With HSE06, we obtain for Be2(BO3)Br [P3] a theoretical smallest direct gap of 5.65 eV.

Calculations on Nb2Re4BeC [Amm2] (spin-restricted) with r²SCAN yield a formation energy of -0.13 eV/atom.